Computed values

| Crystal | Space group | Case | Functional | Remark | Result |
|---|---|---|---|---|---|
| HfO2 | Pca21 | N on O's site next to interstitial H, charge 0, at a 3-fold site of O, C1 symmetry, atom: the defect's H, with 1 N and 2 Hf as neighbours | r2SCAN meta-GGA | - | largest principal self-force constant with all other atoms frozen 41.0 eV/Å²; second-largest eigenvalue of the single-atom Hessian (all other atoms frozen) 3.13 eV/Å²; self-force constant along the softest principal axis with the rest of the lattice frozen 2.35 eV/Å²; harmonic ZPE(H) − ZPE(D) 89 meV |
| 3C-SiC | F-43m | Al on Si's site next to B on Si's site, 3C polytype, charge 0, Cs symmetry, atom: the defect's B, with 3 C as neighbours | r2SCAN meta-GGA | - | largest principal self-force constant with all other atoms frozen 21.7 eV/Å²; second-largest eigenvalue of the single-atom Hessian (all other atoms frozen) 20.0 eV/Å²; self-force constant along the softest principal axis with the rest of the lattice frozen 10.1 eV/Å² |
| Si (silicon) | - | Sb_Si–F_i center, charge 0, C3v symmetry, atom: the defect's F, with 1 Si as neighbours | r2SCAN meta-GGA | - | largest principal self-force constant with all other atoms frozen 12.6 eV/Å²; second-largest eigenvalue of the single-atom Hessian (all other atoms frozen) 4.74 eV/Å²; self-force constant along the softest principal axis with the rest of the lattice frozen 4.64 eV/Å² |
| β-Ga2O3 | C2/m | Be on Ga's site next to interstitial H, charge +1, at a 4-fold site of Ga, C1 symmetry, atom: the defect's Be, with 4 O as neighbours | r2SCAN meta-GGA | a nearby empty level may soften the modes too much | largest principal self-force constant with all other atoms frozen 17.6 eV/Å²; second-largest eigenvalue of the single-atom Hessian (all other atoms frozen) 10.5 eV/Å²; self-force constant along the softest principal axis with the rest of the lattice frozen 7.31 eV/Å² |
| β-silicon nitride | - | C_Si–O_N center, charge -2, C1 symmetry, atom: the defect's C, with 2 N and 1 Si as neighbours | r2SCAN meta-GGA | - | largest principal self-force constant with all other atoms frozen 37.0 eV/Å²; second-largest eigenvalue of the single-atom Hessian (all other atoms frozen) 30.7 eV/Å²; self-force constant along the softest principal axis with the rest of the lattice frozen 8.67 eV/Å² |
| alpha-quartz SiO2 | P3221 | interstitial O next to interstitial O, charge 0, C1 symmetry, atom: one of the defect's two O, with 1 O as neighbours | r2SCAN meta-GGA | - | largest principal self-force constant with all other atoms frozen 78.0 eV/Å²; second-largest eigenvalue of the single-atom Hessian (all other atoms frozen) 7.15 eV/Å²; self-force constant along the softest principal axis with the rest of the lattice frozen 0.96 eV/Å² |
| HfZrO4 (HZO) | #7 | V_O–H_i center, polar orthorhombic phase, Hf and Zr in alternate (001) planes, charge +1, at a 3-fold site of O, C1 symmetry, atom: the defect's H, with 2 Hf, 1 Zr and 2 O as neighbours | r2SCAN meta-GGA | the H fills the vacancy; the structure may be metastable in r2SCAN | largest principal self-force constant with all other atoms frozen 6.08 eV/Å²; second-largest eigenvalue of the single-atom Hessian (all other atoms frozen) 3.31 eV/Å²; self-force constant along the softest principal axis with the rest of the lattice frozen 2.24 eV/Å²; harmonic ZPE(H) − ZPE(D) 54 meV |
| α-alumina | - | C_O–Ga_Al center, charge +2, C1 symmetry, atom: the defect's C, with 2 O, 1 Ga and 2 Al as neighbours | r2SCAN meta-GGA | - | largest principal self-force constant with all other atoms frozen 32.8 eV/Å²; second-largest eigenvalue of the single-atom Hessian (all other atoms frozen) 23.4 eV/Å²; self-force constant along the softest principal axis with the rest of the lattice frozen 17.0 eV/Å² |
| monoclinic zirconia | #14 | C_O–Ta_Zr center, charge -1, at a 4-fold site of O, C1 symmetry, atom: the defect's C, with 1 Ta, 3 Zr and 3 O as neighbours | r2SCAN meta-GGA | - | largest principal self-force constant with all other atoms frozen 30.5 eV/Å²; second-largest eigenvalue of the single-atom Hessian (all other atoms frozen) 17.0 eV/Å²; self-force constant along the softest principal axis with the rest of the lattice frozen 14.6 eV/Å² |
| sinoite (disilicon dinitride oxide) | - | N_O–V_O center, charge +1, Cs symmetry, atom: the defect's N, with 2 Si as neighbours | r2SCAN meta-GGA | the structure may be metastable in r2SCAN | largest principal self-force constant with all other atoms frozen 76.2 eV/Å²; second-largest eigenvalue of the single-atom Hessian (all other atoms frozen) 9.86 eV/Å²; self-force constant along the softest principal axis with the rest of the lattice frozen 4.48 eV/Å² |
| GaN (gallium nitride) | - | Sn_Ga–H_i center, charge 0, Cs symmetry, atom: the defect's H, with 1 Sn and 2 Ga as neighbours | r2SCAN meta-GGA | - | largest principal self-force constant with all other atoms frozen 10.8 eV/Å²; second-largest eigenvalue of the single-atom Hessian (all other atoms frozen) 6.02 eV/Å²; self-force constant along the softest principal axis with the rest of the lattice frozen 4.94 eV/Å²; harmonic ZPE(H) − ZPE(D) 74 meV |